First-principles data

## PbCd2TiO6 (R3)
r²SCAN results
electrons' distance to the next band at their edge: 2.14 eV
holes' least distance to the next band, among the states near their edge: 0.00 eV
hole mass in the lightest direction: 1.88 mₑ
hole mass in the heaviest direction: 3.04 mₑ
distance from the holes' edge to the other spin's: 0.00 eV
holes' distance to the next band at their edge: 0.20 eV

## NH4AlGeO4 (Cc)
r²SCAN results
electrons' distance to the next band at their edge: 2.04 eV
holes' least distance to the next band, among the states near their edge: 0.13 eV
hole mass in the lightest direction: 1.87 mₑ
hole mass in the heaviest direction: 13.84 mₑ
distance from the holes' edge to the other spin's: 0.00 eV
holes' distance to the next band at their edge: 0.22 eV

## Zn2InOF5 (P2_1)
r2SCAN+rVV10 results
electrons' distance to the next band at their edge: 2.45 eV
holes' least distance to the next band, among the states near their edge: 0.28 eV
hole mass in the lightest direction: 1.94 mₑ
distance from the holes' edge to the other spin's: 0.00 eV
holes' distance to the next band at their edge: 0.46 eV

## NaAgGaAlO4 (P3m1)
r2SCAN+rVV10 results
electrons' distance to the next band at their edge: 2.46 eV
holes' least distance to the next band, among the states near their edge: 1.04 eV
hole mass in the lightest direction: 1.91 mₑ
distance from the holes' edge to the other spin's: 0.00 eV
holes' distance to the next band at their edge: 1.53 eV

## GaHf2(CN2)N3 (P-6m2)
r²SCAN results
electrons' distance to the next band at their edge: 1.31 eV
holes' least distance to the next band, among the states near their edge: 0.84 eV
hole mass in the lightest direction: 1.51 mₑ
hole mass in the heaviest direction: 1.51 mₑ
distance from the holes' edge to the other spin's: 0.00 eV
holes' distance to the next band at their edge: 0.97 eV